| crystal | space group | functional | result |
|---|---|---|---|
| Ti2Au8Zn | C2/m, No. 12 | r2SCAN meta-GGA | imaginary part of the interband dielectric function at 3 eV 19; imaginary part of the interband dielectric function at 5 eV 7.9 |
| Ba2Ga5Sn3 | P-4m2, No. 115 | r2SCAN meta-GGA | imaginary part of the interband dielectric function at 3 eV 16; imaginary part of the interband dielectric function at 5 eV 5.6 |
| HfZrCu | Cmcm, No. 63 | r2SCAN meta-GGA | imaginary part of the interband dielectric function at 3 eV 15; imaginary part of the interband dielectric function at 5 eV 10 |
| ThBeSn | P63/mmc, No. 194 | r2SCAN meta-GGA | imaginary part of the interband dielectric function at 3 eV 15; imaginary part of the interband dielectric function at 5 eV 6.6 |
| Sc6AsSe2S3 | C2/m, No. 12 | r2SCAN meta-GGA | imaginary part of the interband dielectric function at 0.5 eV 44; imaginary part of the interband dielectric function at 0.75 eV 22; imaginary part of the interband dielectric function at 1 eV 26; imaginary part of the interband dielectric function at 1.25 eV 11; imaginary part of the interband dielectric function at 1.5 eV 6.3; imaginary part of the interband dielectric function at 2 eV 3.7 |
| Ni5Cu6Zn | Cmmm, No. 65 | r2SCAN meta-GGA | imaginary part of the interband dielectric function at 3 eV 10; imaginary part of the interband dielectric function at 5 eV 7.2 |
| Ba3PdAs4 | Immm, No. 71 | r2SCAN+rVV10 | imaginary part of the interband dielectric function at 0.5 eV 4.9; imaginary part of the interband dielectric function at 0.75 eV 4.1; imaginary part of the interband dielectric function at 1 eV 3.9; imaginary part of the interband dielectric function at 1.25 eV 8.8; imaginary part of the interband dielectric function at 1.5 eV 12; imaginary part of the interband dielectric function at 2 eV 8.8 |
| LaRhSn3 | P2/m | r2SCAN meta-GGA | imaginary part of the interband dielectric function at 3 eV 16; imaginary part of the interband dielectric function at 5 eV 9.7 |
| Sc2Pd3Au3 | R32, No. 155 | r2SCAN meta-GGA | imaginary part of the interband dielectric function at 0.5 eV 43; imaginary part of the interband dielectric function at 0.75 eV 22; imaginary part of the interband dielectric function at 1 eV 15; imaginary part of the interband dielectric function at 1.25 eV 14; imaginary part of the interband dielectric function at 1.5 eV 21; imaginary part of the interband dielectric function at 2 eV 22 |
| SrMgInGe2 | I-4m2, No. 119 | r2SCAN meta-GGA | imaginary part of the interband dielectric function at 3 eV 19; imaginary part of the interband dielectric function at 5 eV 5.6 |
| Ti2WSn | P4/mmm, No. 123 | r2SCAN meta-GGA | imaginary part of the interband dielectric function at 0.5 eV 36; imaginary part of the interband dielectric function at 0.75 eV 30; imaginary part of the interband dielectric function at 1 eV 26; imaginary part of the interband dielectric function at 1.25 eV 28; imaginary part of the interband dielectric function at 1.5 eV 28; imaginary part of the interband dielectric function at 2 eV 27 |
| Y3NiRu | Pmmn, No. 59 | r2SCAN meta-GGA | imaginary part of the interband dielectric function at 3 eV 14; imaginary part of the interband dielectric function at 5 eV 5.6 |
| CaAlSn | P63/mmc | r2SCAN meta-GGA | imaginary part of the interband dielectric function at 0.5 eV 1.2; imaginary part of the interband dielectric function at 0.75 eV 1.1; imaginary part of the interband dielectric function at 1 eV 4.7; imaginary part of the interband dielectric function at 1.25 eV 8.0; imaginary part of the interband dielectric function at 1.5 eV 14; imaginary part of the interband dielectric function at 2 eV 29 |
| La2Au6Al3 | R-3c, No. 167 | r2SCAN meta-GGA | imaginary part of the interband dielectric function at 3 eV 11; imaginary part of the interband dielectric function at 5 eV 7.4 |
| MoFeNiRh | I-4m2, No. 119 | r2SCAN meta-GGA | imaginary part of the interband dielectric function at 0.5 eV 41; imaginary part of the interband dielectric function at 0.75 eV 54; imaginary part of the interband dielectric function at 1 eV 49; imaginary part of the interband dielectric function at 1.25 eV 46; imaginary part of the interband dielectric function at 1.5 eV 46; imaginary part of the interband dielectric function at 2 eV 36 |
| GaRh5S8 | F-43m, No. 216 | r2SCAN meta-GGA | imaginary part of the interband dielectric function at 3 eV 9.0; imaginary part of the interband dielectric function at 5 eV 7.0 |
| Ba2Mg6Ga3 | P-62m, No. 189 | r2SCAN meta-GGA | imaginary part of the interband dielectric function at 0.5 eV 69; imaginary part of the interband dielectric function at 0.75 eV 43; imaginary part of the interband dielectric function at 1 eV 26; imaginary part of the interband dielectric function at 1.25 eV 21; imaginary part of the interband dielectric function at 1.5 eV 21; imaginary part of the interband dielectric function at 2 eV 14 |
| La2GaGe3 | Pmm2, No. 25 | r2SCAN meta-GGA | imaginary part of the interband dielectric function at 3 eV 11; imaginary part of the interband dielectric function at 5 eV 7.6 |
| Y2ScPt4Ga3 | P-4m2, No. 115 | r2SCAN meta-GGA | imaginary part of the interband dielectric function at 3 eV 8.7; imaginary part of the interband dielectric function at 5 eV 8.5 |
| CaPdPtIn2 | P4/nmm, No. 129 | r2SCAN meta-GGA | imaginary part of the interband dielectric function at 0.5 eV 76; imaginary part of the interband dielectric function at 0.75 eV 63; imaginary part of the interband dielectric function at 1 eV 43; imaginary part of the interband dielectric function at 1.25 eV 31; imaginary part of the interband dielectric function at 1.5 eV 22; imaginary part of the interband dielectric function at 2 eV 11 |
| La2MnZnC | P4/mmm, No. 123 | r2SCAN meta-GGA | imaginary part of the interband dielectric function at 0.5 eV 49; imaginary part of the interband dielectric function at 0.75 eV 42; imaginary part of the interband dielectric function at 1 eV 32; imaginary part of the interband dielectric function at 1.25 eV 24; imaginary part of the interband dielectric function at 1.5 eV 25; imaginary part of the interband dielectric function at 2 eV 15 |
| anti-post-perovskite V3PN | - | r2SCAN meta-GGA | imaginary part of the interband dielectric function at 3 eV 13; imaginary part of the interband dielectric function at 5 eV 9.1 |
| CrMnAlC | P-3m1, No. 164 | r2SCAN meta-GGA | imaginary part of the interband dielectric function at 0.5 eV 26; imaginary part of the interband dielectric function at 0.75 eV 27; imaginary part of the interband dielectric function at 1 eV 22; imaginary part of the interband dielectric function at 1.25 eV 27; imaginary part of the interband dielectric function at 1.5 eV 27; imaginary part of the interband dielectric function at 2 eV 20 |
| ScCoGe3 | Cmmm | r2SCAN meta-GGA | imaginary part of the interband dielectric function at 0.5 eV 43; imaginary part of the interband dielectric function at 0.75 eV 19; imaginary part of the interband dielectric function at 1 eV 14; imaginary part of the interband dielectric function at 1.25 eV 12; imaginary part of the interband dielectric function at 1.5 eV 13; imaginary part of the interband dielectric function at 2 eV 20 |